Calculated properties

hydroxylated rutile SnO2(110), with 4.7 terminal OH and 4.7 bridging OH per nm², ordered monolayer of the silanetriol C4H12O3Si (O-H* + R-Si(OH)3 → O-Si(OH)2R* + H2O, R = butyl), grafting density 3.11 molecules/nm², 2 per simulation cell by rev-vdW-DF2 (remark: this kind of calculation missed its lab check; sensitive to the slab's thickness; such tilts were far too large; the silanes aren't cross-linked; includes a rearrangement of the surface) -> mean θ_tilt (tail axis to surface normal) 61.5 °
unfunctionalized GaN(10-10), ordered monolayer of C6H6O (R-OH → RO* + H*, R = phenyl, H* on a surface anion), grafting density 2.43 molecules/nm², 2 per simulation cell by rev-vdW-DF2 (remark: this kind of calculation missed its lab check; such tilts were far too large) -> mean θ_tilt (tail axis to surface normal) 66 °
(0001) face of bare cobalt, ordered monolayer of the alkyne C12H5F17 (R-C≡CH → RCC* + ½ H2, R = 1H,1H,2H,2H-perfluorodecyl), grafting density 3.81 molecules/nm², 2 per simulation cell by rev-vdW-DF2 (remark: this kind of calculation missed its lab check; such tilts were far too large) -> mean θ_tilt (tail axis to surface normal) 27 °
(111) face of bare gold, ordered monolayer of the carboxylic acid C7H6O2 (R-COOH → RCOO* + ½ H2, R = phenyl), grafting density 3.92 molecules/nm², 2 per simulation cell by rev-vdW-DF2 (remark: this kind of calculation missed its lab check; such tilts were far too large; without the herringbone reconstruction) -> mean θ_tilt (tail axis to surface normal) 13.5 °
hexagonal 4H-SiC(0001) with one OH per top-layer Si, ordered monolayer of the aminosilane C16H21NSi (O-H* + R-SiMe2(NMe2) → O-SiMe2R* + HNMe2, R = biphenyl-4-yl), grafting density 3.05 molecules/nm², 2 per simulation cell by rev-vdW-DF2 (remark: this kind of calculation missed its lab check; on the hexagonally stacked one of this polytype's two terraces; such tilts were far too large) -> mean θ_tilt (tail axis to surface normal) 36 °
bare La2O3(0001) in its hexagonal polymorph, ordered monolayer of the sulfonic acid C8H18O3S (R-SO3H → RSO3* + H*, R = octyl, H* on a surface anion), grafting density 3.74 molecules/nm², 2 per simulation cell by rev-vdW-DF2 (remark: this kind of calculation missed its lab check; such tilts were far too large; includes a rearrangement of the surface) -> mean θ_tilt (tail axis to surface normal) 47.5 °
bare wurtzite ZnO(10-10), ordered monolayer of the sulfonic acid C6H6O3S (R-SO3H → RSO3* + H*, R = phenyl, H* on a surface anion), grafting density 2.39 molecules/nm², 2 per simulation cell by rev-vdW-DF2 (remark: this kind of calculation missed its lab check; such tilts were far too large) -> mean θ_tilt (tail axis to surface normal) 58 °